First-principles data

When Pd2Pt5Sb (Pbam) is calculated with DFT (r2SCAN), the density of states at the Fermi level is 0.78 per eV per atom.
When Hf4CS5 (C2/m) is calculated with DFT (r2SCAN), the colour parameter L* is 69, the a* coordinate in CIELAB color space is -2, the CIELAB b* is 4 and the chroma (C*_ab) is 5.